Calculated properties

Q: What does WC give for the CrAl3 (0001) surface in No. 194 (film 4.5 angstroms in thickness)?
A: The density of electronic states g(E) within roughly 0.2 eV on either side of the Fermi level is 0.730 states/eV per atom, the electron spin polarization in an energy window around E_F is -1.07 % and the largest atomic spin magnetic moment is 2.563 Bohr magnetons.

Task: estimate the HSE06 result for TaMoRhCo in No. 69.
Answer: ΔH_f 0.0 eV/atom

Q: What does r2SCAN give for the Ta_V defect in Ti2VMo5 in No. 139 (1/4 substitution)?
A: The length of lattice vector a is 6.277 Å, the lattice parameter c is 6.253 Å, the mean distance between the dopant and its 8 nearest neighbours is 2.761 Å and the per-atom volume change ΔV/V_0 is 0.997 %.

Task: estimate the r2SCAN result for the (100) surface of Ga2Al3O8 in C2/m (9.0 Å film).
Answer: calculated E_g 0.0 eV

Q: What does HSE06 give for the Rh8Pt (100) surface in No. 139 (film 8.1 angstroms in thickness)?
A: The density of electronic states g(E) within roughly 0.2 eV on either side of the Fermi level is 0.871 states/eV per atom.

Q: What does MVS give for SnGeSb4Te8 in No. 6?
A: The calculated energy of the lowest unoccupied state relative to the highest occupied state is 0.000 eV.

Task: estimate the DD-RSH-CAM result for a neutral Cd vacancy (site 1 of 4) in Cd7S5Se2 in I-4m2 (28-atom cell) (remark: doubtful: the moment doesn't fit the electron count, so bands are partly filled on this k-mesh).
Answer: calculated widest gap in the density of states around E_F 1.303 eV, calculated energy of the lowest unoccupied state relative to the highest occupied state 0.000 eV, net spin magnetic moment per cell 1 Bohr magnetons and largest atomic spin magnetic moment 0.368 Bohr magnetons

Q: What does HSE06 give for Mg3In2Ge3N8 in P-4?
A: The calculated widest gap in the density of states around E_F is 2.665 eV and the calculated energy of the lowest unoccupied state relative to the highest occupied state is 2.665 eV.

Task: estimate the HSE06 result for the GaBAs2 (11-20) surface in No. 156 (film 7.3 angstroms in thickness).
Answer: ionization potential (IP) 5.3 eV

Q: What does r²SCAN+SOC give for the ScAuGa (11-20) surface in No. 194 (film 8.8 angstroms in thickness)?
A: The calculated E_g is 0.0 eV.

Q: What does HSE06 give for the Li2SrSnSe4 (100) surface in No. 121 (film 10.5 angstroms in thickness)?
A: The CBM depth below vacuum is 3.9 eV.

Task: estimate the MACE-MPA-0 (machine-learned potential) result for the Ba2AuO2I (11-20) surface in No. 166 (film 10.8 angstroms in thickness).
Answer: surface energy γ 0.4 J m⁻²

Task: estimate the r2SCAN result for TiNb3Mo4 in No. 47.
Answer: ΔH_f -0.1 eV/atom

Q: What does PBEsol give for the Zn_Mn defect (6-fold site) in FeMn2S4 in No. 8 (1/8 substitution) (remark: doubtful)?
A: The density of electronic states g(E) within roughly 0.4 eV on either side of the Fermi level is 0.672 states/eV per atom, the electron spin polarization in an energy window around E_F is -4.04 %, the net spin magnetic moment per cell is 3.42 Bohr magnetons and the largest atomic spin magnetic moment is 3.340 Bohr magnetons.

Task: estimate the HSE12s result for CaFe2Al3 in No. 63.
Answer: density of electronic states g(E) within roughly 0.4 eV on either side of the Fermi level 0.306 states/eV per atom, electron spin polarization in an energy window around E_F -2.54 % and largest atomic spin magnetic moment 2.803 Bohr magnetons

Task: estimate the r2SCAN result for chalcopyrite silver indium sulfide in No. 122.
Answer: length of lattice vector a 5.894 Å and lattice parameter c 11.32 Å
In experiments on it, a = 5.828, c = 11.19 Å (chalcopyrite, 298 K, low-temperature form).

Task: estimate the MS-PBEl result for the RbClF (001) surface in No. 139 (film 9.2 angstroms in thickness).
Answer: CBM depth below vacuum 1.9 eV

Q: What does HISS give for Co2Ni3Ru3Ge2Si6 in P1?
A: The density of electronic states g(E) within roughly 0.4 eV on either side of the Fermi level is 0.141 states/eV per atom.

Task: estimate the LDA+U result for a sheet of zirconium disulfide.
Answer: CBM depth below vacuum 5.5 eV

Q: What does HISS give for the (001) surface of γ-MnO2 in C2/m (10.5 Å film) (remark: not the ground state)?
A: The ionization potential (IP) is 9.2 eV.

Task: estimate the PBEsol result for the Bi_Mn defect in L12 MnPt3 in No. 221 (1/8 substitution).
Answer: length of lattice vector a 3.904 Å, mean distance between the dopant and its 12 nearest neighbours 2.840 Å and per-atom volume change ΔV/V_0 2.442 %

Q: What does HISS give for the TaNb2Ru5 (100) surface in No. 55 (film 13.5 angstroms in thickness) (remark: doubtful: it includes the strain energy of another functional's geometry)?
A: The surface energy γ is 3.4 J m⁻².

Q: What does PBEsol give for Hg2Zn5Te7 in No. 8?
A: The G_H is 20.60 GPa, the modulus of elasticity (Hill average) is 53.97 GPa and the polycrystalline Poisson's ratio ν (Hill average) is 0.310.

Task: estimate the HSE06 result for the Hf2ZnSi (110) surface in No. 11 (film 8.9 angstroms in thickness).
Answer: density of electronic states g(E) within roughly 0.2 eV on either side of the Fermi level 0.461 states/eV per atom